DFT results

| Compound | Symmetry | System | Theory | Remark | Result |
|---|---|---|---|---|---|
| Cd$_4$HgSeTe$_4$ (010) surface | Imm2, orthorhombic | 11.4 Å film | Stillinger-Weber (force field) | - | surface energy 0.60 J/m2 |
| Tl$_2$InBiBr$_6$ | R3, rhombohedral | tellurium atom occupying a bromine lattice site (site 2 of 2), 1 in 18 | MS0 | doubtful: it includes the strain energy of another functional's geometry | substitution energy 1.72 eV |